[r2SCAN] hexagonal Hf5Si3 in P6_3/mcm, (0001) slab, top layer half a layer of Hf, then Hf3Si3: half the trace of the surface stress tensor (tensile positive) = 2.0 N/m
[r2SCAN+rVV10] In2GeTe in I-42d, (001) surface, ending in half a plane of In over GeTe: half the trace of the surface stress tensor (tensile positive) = 0.4 N/m
[r2SCAN] tetragonal Hf3Si2 in P4/mbm, (201) slab, top layer Si, then Hf: half the trace of the surface stress tensor (tensile positive) = 1.9 N/m
[r2SCAN] hexagonal TiNb3S6 in P6_322, (0001) slab, top layer half a layer of Ti, then 3 S: half the trace of the surface stress tensor (tensile positive) = -0.1 N/m